According to r2SCAN+rVV10 with HSE06 band edges, Pd(111) on Al2O3(11−20) (corundum structure) has an n-type barrier height of 3.75 eV.

At the r2SCAN+rVV10 with HSE06 band edges level, the WS2(0001) [P63/mmc]/ZnPdF6(01-12) [R-3] heterojunction shows a valence band discontinuity ΔEv (positive if higher in WS2) of 3.35 eV and a conduction band discontinuity ΔEc (positive if higher in WS2) of 0.96 eV.

According to HSE06 + SOC, the In0.5625Ga0.4375As0.1875P0.8125/GaAs heterojunction, pseudomorphic on GaAs(001) has a conduction band discontinuity ΔEc (positive if higher in GaAs) of 0.002 eV, a valence band discontinuity ΔEv (positive if higher in In0.5625Ga0.4375As0.1875P0.8125) of -0.286 eV, a calculated band gap of In0.5625Ga0.4375As0.1875P0.8125 of 1.588 eV and a calculated band gap of GaAs of 1.304 eV.

According to r2SCAN, amorphous Ho2O3 deposited on Ge7Sn (remark: a learned potential made the glass; this method failed its lab check) has a volumetric mass density of the gate dielectric of 8.359 g/cc and a high-frequency dielectric constant of the insulator of 3.783.

At the r2SCAN+rVV10 level, the Pd4Se(110) [P-421c]/HoNiSb(110) [F-43m] interface shows a shortest interatomic distance across the interface of 2.52 Å and an interface dipole Δ of 1.02 eV.

At the r2SCAN+rVV10 with HSE06 band edges level, P4/mmm TiAl(101) on Pnnm OsSb2(010) (remark: this method failed a lab check: a barrier's change between two metals on one substrate) shows an n-type barrier height of -0.03 eV and a p-type barrier height of 0.92 eV.

At the r2SCAN+rVV10 with HSE06 band edges level, a Co(0001) coating on In2O3(01−12) (corundum type) shows an n-type barrier height of -0.35 eV.

According to r2SCAN, Ge_Ga or Ge_In substitutional defect at the TiN(001)/In0.5Ga0.5As(001) interface (0.72×10¹⁴ per cm²) (remark: the Fermi level reaches a band edge; an idealized interface; this method failed its lab check on Si and Ge) has an electron barrier change due to interface doping, ΦBn(doped) − ΦBn(clean) of -0.18 eV.